Simulation summary

Compound & Space group & observed & Theory & Remark & Enthalpy of formation [eV atom⁻¹] \\
\hline
Al3NPAs & Imm2 & - & DFT (LDA) & doubtful: it includes the strain energy of another functional's geometry & -0.7 \\
ordered Ag$_2$TiSe$_{0.5}$S$_{0.5}$Te$_2$ & Cm & - & optB88-vdW & doubtful: it includes the strain energy of another functional's geometry & -0.4 \\
intermetallic HfZrZnIn & I4/mmm & - & DFT-HSE06 & - & -0.2 \\
intermetallic Pt$_5$Ga & Cmmm & - & DFT-HSE06 & - & -0.4 \\
lanthanum nickel silicide (LaNi$_2$Si) & R-3m & - & vdW-DF2 & - & -0.6 \\
MgIrZn & Imma & - & SCAN+rVV10 & doubtful: it includes the strain energy of another functional's geometry & -0.4 \\
intermetallic La$_2$Ni$_3$Ga & P-6m2 & - & DFT (LDA) & - & -0.4 \\
intermetallic Pd$_5$Mg & Cmmm & - & PET-OMat-S (machine-learned potential) & - & -0.3 \\
barium aluminum bismuth oxide (Ba$_2$AlBiO$_6$) & Fm-3m & - & rSCAN & - & -2.5 \\
ordered Cs$_{0.25}$Rb$_{0.75}$MgBi & I4mm & - & DFT-PBEsol & - & -0.5 \\
Cd2Zn4S5Se & R3m & - & DFT-HSE06 & - & -0.9 \\
potassium gold bromide (K$_5$AuBr$_4$) & C2/m & - & DFT (LDA) & doubtful: it includes the strain energy of another functional's geometry & -1.6 \\
InAl$_3$BN$_5$ & R3m & - & DFT-PBEsol & - & -0.8 \\
Sr2ScTaO6 & R-3 & - & SevenNet-0+D3(BJ) (machine-learned potential) & - & -3.3 \\
Ag2CdSnSe4 & Pm & Ag2CdSnSe4 (orthorhombic, Cmc21): formation enthalpy = -300.8 kJ/mol, or -0.3897 eV/atom (298 K, EMF) & r²SCAN+rVV10 & - & -0.3 \\
Ga2In5P7 & Imm2 & - & DFT-HSE06 & - & -0.4 \\
ordered Ba$_{1.5}$Sr$_{0.5}$ZnAsSb & Pm & - & MACE-MPA-0 (machine-learned potential) & - & -0.9 \\
ordered Hf$_{0.5}$Ti$_{0.5}$Te$_3$ & Pm & - & DFT-HSE06 & doubtful: it includes the strain energy of another functional's geometry & -0.6 \\
HfZrCo4 & F-43m & - & DFT-PBEsol & - & -0.4 \\
ordered GdMnSi$_{2.5}$Ge$_{0.5}$ & Amm2 & - & DFT-r2SCAN & - & -0.4 \\
ordered Mg$_{0.2}$Zn$_{0.8}$Se$_{0.2}$Te$_{0.8}$ & Imm2 & - & DFT-PBEsol & - & -0.5 \\
cesium gold aluminum fluoride (CsAuAlF$_6$) & C2 & - & DFT-HSE06 & - & -2.5 \\
lithium barium arsenide (LiBaAs) & P-6m2 & - & DFT-PBEsol & - & -1.0 \\
trigonal MoTi5CN5 & No. 156 & - & r²SCAN+D3(BJ)-ATM & - & -1.6 \\
ordered Ba$_{0.5}$Sr$_{0.5}$Ni$_2$ & Immm & - & PET-OMat-S (machine-learned potential) & - & 0.1 \\
Zn$_2$HgGe$_3$As$_6$ & C2 & - & optPBE-vdW & - & 0.0 \\
half-Heusler MgPdSb & F-43m & - & WC & doubtful: it includes the strain energy of another functional's geometry & -0.6 \\
Hf$_2$N$_2$O & I4/mmm & - & WC & - & -2.5 \\
CaPd$_2$PGe & I4mm & - & DFT-r2SCAN & - & -0.8 \\
Ti2CSb & P63/mmc & - & RPA@r²SCAN & - & -0.8 \\
Co4Al4SiGe & C2/m & - & DFT-r2SCAN & - & -0.4 \\
potassium silver phosphide (K$_3$Ag$_3$P$_2$) & R-3m & - & PBEsol+SOC & doubtful: it includes the strain energy of another functional's geometry & -0.3 \\